Simulation summary

Li2AgAsS4 [I-42m] was studied in PBEsol, where its elastic Debye temperature equals 249.6 K.